First-principles data

[HSE06-D3(BJ)//r2SCAN+rVV10] amorphous Si3N4 with 4.3 F and 4.3 NH per nm², etch step (*N)SiF3 + HF(g) + HF(g) → *NH + HF(g) + SiF4(g) (HF breaking the last Si-N back bond, with a second HF as the proton's relay; once the site has reacted with 2 HF), at the Si that starts bonded to F at 1.57, F at 1.57, F at 1.58 and N at 1.68 Å, whose 1.68 Å bond breaks, 1.16 nm² cell (remark: not checked against measurements; a proton is already shared or passed in the adsorbed state; one patch of a glass that a learned potential made; one site of one small amorphous model; the reference surface relaxed to a lower form; the surface is metastable, as it has a lower form): coadsorption energy E_coads of both reactant molecules (negative = bound) = -1.28 eV
[rev-vdW-DF2//r2SCAN+rVV10] (101) surface of α-cristobalite SiO2 with a single-silanol density of 4.9 nm⁻², etch step (*O)3SiF + HCl(g) + H2O(g) → (*O)2SiClF + *OH + H2O(g) (HCl breaking the Si-O back bond, with H2O as the proton's relay), cell area 1.63 nm² (remark: not checked against measurements; a proton is already shared or passed in the adsorbed state): coadsorption energy E_coads of both reactant molecules (negative = bound) = -1.29 eV